Compound, Symmetry, System, Method, Remark, Result
aluminum nitride, P63mc, "periodically ordered alloy containing 1 Sn_Al per 8 Al lattice sites, wurtzite structure, neutral Al7SnN8 cell of symmetry P3m1, in shear on (10-10) along [-12-10], other stresses relaxed", r2SCAN meta-GGA, "run without spin, though a magnetic state lies lower at the highest stress", distance between the Al-N neighbours that the load stretches most (at 0% shear strain) 1.934 Å; distance between the Al-N neighbours that the load stretches most (at 1.4% shear strain) 1.942 Å; distance between the Al-N neighbours that the load stretches most (at 2.4% shear strain) 1.945 Å; distance between the Al-N neighbours that the load stretches most (at 3.5% shear strain) 1.949 Å; distance between the Al-N neighbours that the load stretches most (at 7% shear strain) 1.961 Å; distance between the Al-N neighbours that the load stretches most (at 10.5% shear strain) 1.975 Å
gaseous Ru(PhEt)⁺, -, "doublet, cation of: (ethylbenzene)ruthenium", ωB97X-D3(BJ), -, zero-point energy 4.407 eV
fluorinated (-111) surface of monoclinic HfO2 with 18.3 F atoms per nm², -, "C atom (bonded to H and 2 C) of intact adsorbed hexafluoroacetylacetone (enol), coverage 0.76 per nm²", r2SCAN ΔSCF on r2SCAN+rVV10 geometries, "its lab check passed, but had no case like this; the surface is metastable, as it has a lower form; a bond of the surface opens", "core-level C 1s binding energy (from the vacuum level of the adsorbate-free surface, calibrated to one measured line) 291.77 eV"
Cu(110) + 8.4 Br/nm² (adsorbed on the bare surface), -, "removal of one surface atom as CuBr2(g), 0.72 nm² cell", r2SCAN+rVV10, not checked against measurements; an upper bound, "removal energy (at the easiest site found, with any ligands taken from the surface) 3.56 eV"
amorphous InGaZnO4 (a-InGaZnO4), -, "Ga atom (bonded to 5 O; to 4 O without the defect; 2.48 Å from the defect) at interstitial H (charge -1; as a hydroxyl; nearest metals Ga at 2.5 Å, Zn at 2.7 Å, In at 3.0 Å, In at 3.2 Å and Zn at 3.6 Å)", r2SCAN meta-GGA, "such values missed their lab check; a learned potential made the glass; metals trap two of the electrons, and in HSE06 such forms are almost never as stable as charge +1; includes a lasting rearrangement of the glass", quadrupole coupling C_Q of ⁷¹Ga 21.4 MHz; field-gradient asymmetry η 0.88
H/Si(110) (1 H on each first-layer Si), -, "reaction Si-H* + MoO2Cl2 → Si-Cl* + MoHO2Cl, 1.25 nm² cell", r2SCAN+rVV10, this method missed its lab check on barriers, activation barrier (from the adsorbed state) 1.34 eV; transition-state energy (relative to the separated reactants) 0.99 eV
4H-silicon carbide, -, "substitutional Mg on the Si site, 4H polytype, charge -1, spin 1/2, on the quasi-cubic site of Si, about Cs symmetry, nucleus: C with 3 Si at 1.85 to 1.86 Å and 1 Mg at 2.18 Å, with the most spin", r2SCAN on HSE06 geometries, -, net spin on the atom (in its Voronoi cell) 0.471 electrons
β-Si3N4(0001) with 6.0 NH2 and 6.0 NH per nm², -, "reaction N-InMe2* + NH3 → N-InMe(NH2)* + CH4 (co-reactant's ligand exchange; following N-H* + InMe3 → N-InMe2* + CH4; the grafted In is bonded to one N and two NH2 of the surface), 1.50 nm² cell", transition-state theory on ωB97M-V//r2SCAN+rVV10, r2SCAN+rVV10 missed its lab check on barriers, "log10 of the rate of crossing the barrier in s⁻¹ (from the gas at 1 Torr, per free site, 100 °C) -11.5; log10 of the rate of crossing the barrier in s⁻¹ (from the gas at 1 Torr, per free site, 200 °C) -8.5; log10 of the rate of crossing the barrier in s⁻¹ (from the gas at 1 Torr, per free site, 300 °C) -6.6; log10 of the rate of crossing the barrier in s⁻¹ (from the gas at 1 Torr, per free site, 400 °C) -5.2; log10 of the rate constant of crossing the barrier in s⁻¹ (from the adsorbed state, 100 °C) -5.9; log10 of the rate constant of crossing the barrier in s⁻¹ (from the adsorbed state, 200 °C) -2.0"
gaseous TeO3, -, name: tellurium trioxide, ωB97M-V//ωB97X-D3(BJ), spin-contaminated, change in the cation's energy on relaxing from the neutral's geometry -0.93 eV
zinc-blende indium phosphide, F-43m, substitutional Co on the In site, HSE06 hybrid DFT, -, "distance from the Co atom to its nearest neighbour, P (charge 0) 2.38 Å; displacement of the Co atom from the lattice site (charge 0) 0.03 Å; distance from the Co atom to its nearest neighbour, P (charge -1) 2.40 Å; displacement of the Co atom from the lattice site (charge -1) 0.04 Å"
"Hf(NEt2)4 adsorbed on Ru(0001), with a quarter layer of O in hcp hollows (2×2)", -, "coverage 0.57 per nm², intact", vdW-DF2, not checked against measurements, adsorption energy (negative if bound) -1.83 eV
Y atom dissolved interstitially in amorphous SiO2, -, "charge +3, Fermi level at mid-gap, mean over cells' lowest sites", HSE06 on r2SCAN geometries, not checked against measurements; a learned potential made the glass, solution energy (against a free Y atom) -3.94 eV
the Σ41 (338)[1-10] symmetric tilt grain boundary in bcc Mo, -, -, r2SCAN + Landauer transport, this method missed its lab check; may not be converged, specific resistance 0.770 fΩ m²; mean electron reflection probability 48.4 %; Landauer conductance per area 0.6281 ×10¹⁵ S/m²
gas-phase reaction Ti(NH2)4 → Ti(NH2)3 + NH2, -, -, r2SCAN-D4//PBE0-D3(BJ), not checked against measurements, bond dissociation enthalpy at 298 K 357.3 kJ/mol
amorphous In-Ga-Zn oxide (In:Ga:Zn = 2:3:1), -, "O atom (bonded to 1 In and 2 Ga at 1.84 to 2.16 Å), defect-free, quenched sample 1", LAK on r2SCAN geometries, such values missed their lab check; a learned potential made the glass, quadrupole coupling C_Q of ¹⁷O 4.35 MHz
amorphous 1:2:1 indium-gallium-zinc oxide, -, "O atom (bonded to 1 In, 1 Ga and 1 Zn; 2.85 Å from the defect) at interstitial H (charge -1; as H on metal; nearest metals Ga at 1.7 Å, Zn at 1.7 Å, Ga at 2.5 Å, Zn at 2.7 Å and Ga at 3.0 Å)", LAK on r2SCAN geometries, such values missed their lab check; a learned potential made the glass; usually not the lowest form at this charge; includes a lasting rearrangement of the glass, quadrupole coupling C_Q of ¹⁷O 5.60 MHz
gas-phase reaction Ti(NEtMe)4 + NH3 → Ti(NH2)(NEtMe)3 + HNEtMe, -, -, ωB97M-V//PBE0-D3(BJ), not checked against measurements; the barrier from the reactants' complex may be much higher, "activation enthalpy at 298 K (one step, from separated reactants) 52.7 kJ/mol; Gibbs energy of activation at 298 K and 1 bar (one step, from separated reactants) 107 kJ/mol; Gibbs energy of activation at 500 K and 1 bar (one step, from separated reactants) 143 kJ/mol; Gibbs energy of activation at 700 K and 1 bar (one step, from separated reactants) 177 kJ/mol"
addition WOF4(g) + SiH4(g) → WH(SiH3O)F4(g), -, -, ωB97X-D3(BJ), -, reaction entropy at 298 K and 1 bar -110.1 J/(mol K); zero-point contribution to the reaction enthalpy 7.3 kJ/mol
interstitial F in a stack of monoclinic HfO2(001) sandwiched between Ti3AlC(001) electrodes, -, "4.1 Å inside the electrode from interface 1, 7.5×10¹³ per cm²", LAK, one site in one model, Bader charge of the F atom -0.98 e
"bare NiSi(010), in the setting Pnma, whose b is the shortest axis", -, "surface Si atom (bonded to 4 Ni and Si, and to Cl of the adsorbate; 0.1 Å above the adsorbate-free surface's top heavy atom) beside reacted ClF3 (split into Cl (on Si) and 3 × F (on Si)), coverage 0.89 per nm²", r2SCAN ΔSCF on r2SCAN+rVV10 geometries, "its lab check passed, but had no case like this; the thin slab distorts; the surface is metastable, as it has a lower form; other products may be lower", "core-level Si 2p3/2 binding energy (from the Fermi level, calibrated to one measured line) 99.75 eV; core-level Si 2p3/2 binding-energy shift (relative to the substrate's own line) 0.19 eV; initial-state part of the Si 2p3/2 shift (relative to the substrate's own line) 0.08 eV; final-state (screening) part of the Si 2p3/2 shift (relative to the substrate's own line) 0.11 eV"
HfZrO4, Pc, "C on O's site next to a vacancy of O, an ordered alloy, in its lowest form at each charge", DD-r2SCAN, not checked against measurements, "lowest principal value of the elastic dipole (positive if it expands the crystal) (charge +2, Fermi level at the valence band top) 1.1 eV; middle principal value of the elastic dipole (positive if it expands the crystal) (charge +2, Fermi level at the valence band top) 5.6 eV; highest principal value of the elastic dipole (positive if it expands the crystal) (charge +2, Fermi level at the valence band top) 7.6 eV"
W-site Ir in amorphous W36Si14N50, -, mean over sites, r2SCAN meta-GGA, not checked against measurements; a learned potential made the glass; some hops don't start from their lowest state; some hops end in hardly any well; the glass settled further at some sites; sites were chosen for an easy hop of the host's atom, barrier to hop into a neighbouring W vacancy 1.29 eV
(10-14) facet of NiCl2, -, "top Ni atom (originally bonded to 5 Cl) carrying 2 C2H5 (the surface has 2 Cl fewer), 1.44 nm² cell", r2SCAN+rVV10, includes a rearrangement of the surface, Bader charge of the Ni atom 0.64 e; total Bader charge of the ligands -0.35 e; outward displacement of the Ni atom 0.25 Å; length of the Ni atom's shortest bond to the surface 2.30 Å; number of the Ni atom's remaining bonds to the surface 2
the transition state of the gas-phase silylation AlH(CH3)2 + SiH4 → AlH(SiH3)(CH3) + CH4, -, singlet path, ωB97X-D3(BJ), -, H-C distance (forming bond) 1.51 Å; H-C Mayer bond order (forming bond) 0.32